Calculated properties

crystal; symmetry; case; method; remark; result
NaCdSbS3; C2/c; -; HSE06; -; "calculated smallest valence-to-conduction band separation at the same k-point 2.61 eV; calculated band gap with SOC 2.38 eV"
Sc2Si; No. 62; -; r²SCAN, from the optical spectrum; -; plasma frequency of the conduction electrons 1.78 eV
Tl2P2S6; Immm; (011) surface; r²SCAN+rVV10; -; surface energy σ 0.2 J m⁻²
Tl3GeTe3; No. 2; -; G0W0 with the Wannier-Mott model (from r²SCAN); with the binding by the Wannier-Mott model; calculated optical bandgap at the G0W0/BSE level 1.38 eV
Al3Co4Fe; No. 229; -; r²SCAN, quasi-harmonic to first order; -; "r2SCAN-calculated average linear thermal expansivity at room temperature 9.7 ppm/°C; average linear thermal expansion coefficient from 300 to 1000 K calculated with r2SCAN 11.1 ppm/°C; average Grüneisen parameter at room temperature (r2SCAN) 1.73; thermal pressure coefficient αK_T at room temperature calculated with r²SCAN 5.52 MPa/K"
CsCd4As3; P4/mmm; -; r2SCAN; -; calculated energy band gap 0.7 eV
Ti5Sc3N8; No. 166; -; phonons alone in r²SCAN, at 300 K; -; electron MFP at room temperature from r²SCAN 4.6 nm
GaMg6Ge2; No. 71; -; r²SCAN+rVV10; -; "ħω_p,a 3.59 eV; ωp (E ∥ b) 3.14 eV; plasma frequency along the c axis 3.20 eV; max. eigenvalue of the ωp tensor 3.59 eV"